First-principles data

[DFT-HSE06] Ba2SrInO (No. 123): compression modulus = 34 GPa